First-principles data

Calculations on ordered Cs₀.₅Li₀.₅Cl [P4/nmm, no. 129] with HSE06 yield an a-axis lattice constant of 4.920 angstrom, a lattice constant c of 9.572 angstrom, a density ρ of 3.021 g/cm^3, a nearest-neighbor distance averaged over all atoms of 2.690 angstrom and a shortest interatomic contact of 2.348 angstrom.
Calculations on a neutral hydrogen interstitial in Mo₅Ta₃ [Im3̄m, no. 229] (32 atoms/cell) with HSE06 yield a density of states within about 0.4 eV of the Fermi energy of 0.441 states/eV per atom.
Calculations on a (100) film of Ni₂PdCoFe₂ (around 11 Å in thickness, indices relative to the ordered structure's axes, outermost Ni exchanged for Au) with HSE06 yield a work function Φ of 4.22 eV.
Calculations on Al substituting for Mg (site 1 of 3) in CaMg5As4 [P-3m1] (1 in 35) with PBEsol yield a computed maximum gap around the Fermi energy of 0.380 eV and a computed gap between the highest occupied and lowest unoccupied levels of 0.000 eV.
Calculations on a neutral S interstitial in MgHgS2 [I-42d] (40-atom cell, from the pure elements) with SOGGA (remark: doubtful: it includes the strain energy of another functional's geometry) yield a formation energy E_f of 0.84 eV.
With PBEsol+DMFT, we obtain for CrNi6Sb [P4/mmm] a largest long-lived d-shell local moment in the paramagnetic state of 2.803 μ_B and a max. d-shell μ_inst of 3.254 μ_B.
Calculations on GaAuS₂ [R3̄m, no. 166] with HSE06 yield a computed maximum gap around the Fermi energy of 1.558 eV and a computed gap between the highest occupied and lowest unoccupied levels of 1.558 eV.
Calculations on the ordered InP₀.₅Sb₀.₅(110) surface [Amm2, no. 38] (6.4-Å-thick slab) with HSE06 (remark: doubtful: it includes the strain energy of another functional's geometry) yield a surface formation energy of 0.30 J/m^2.
With HSE06+SOC, we obtain for gadolinium substituting for barium in B8 BaO (1 out of 18) (remark: doubtful: the k-mesh, or the interpolation on it, may be too coarse) a computed maximum gap around the Fermi energy of 3.646 eV. As measured, undoped BaO (Fm-3m) has a band gap of 4.2 eV (single crystal).
Calculations on zinc substituting for aluminum in AlNi₂O₄ [I4₁/amd, no. 141] (1 out of 4) with PBEsol yield a density of states within about 0.4 eV of the Fermi energy of 0.487 states/eV per atom, a spin polarization near EF of 89.55 %, a total spin magnetic moment of the cell of 11 μ_B and a maximum site-projected spin moment of 1.082 μ_B.
Calculations on the Co₂ZrP₂(112̄0) surface [P3̄m1, no. 164] (3.6-Å-thick slab) with HSE06 (remark: doubtful: it includes the strain energy of another functional's geometry) yield a surface formation energy of 1.91 J/m^2.
Calculations on indium substituting for antimony in BaSbAs₂ [C2/m, no. 12] (1 out of 8) with HSE06 yield a density of states within about 0.4 eV of the Fermi energy of 0.099 states/eV per atom.